First-principles data

Crystal	System	Functional	Remark	Result
amorphous WO3 with 4.1 OH per nm² (a model of tungsten's native oxide)	reaction O-H* + HfCp2Cl2 → O-Hf(C5H5)Cl2* + CpH (HfCp2Cl2 = dichlorobis(cyclopentadienyl)hafnium), 1.46 nm² cell	r²SCAN+rVV10	one patch of a glass that a learned potential made	d_Hf-O (new bond, product state) 1.99 Å
amorphous indium gallium oxide with an atomic In:Ga ratio of 1:2	O atom (bonded to 1 In and 2 Ga; 2.83 Å from the defect) at an O vacancy holding two H (charge 0; as two H on metals; the missing O was bonded to 1 In and 2 Ga; nearest metals Ga at 1.9 Å, In at 2.4 Å, In at 3.1 Å, Ga at 3.3 Å and Ga at 3.4 Å)	DFT-r2SCAN	such values missed their lab check; a learned potential made the glass; includes a lasting rearrangement of the glass	¹⁷O quadrupolar coupling constant C_Q 6.05 MHz; quadrupolar asymmetry parameter ηQ 0.17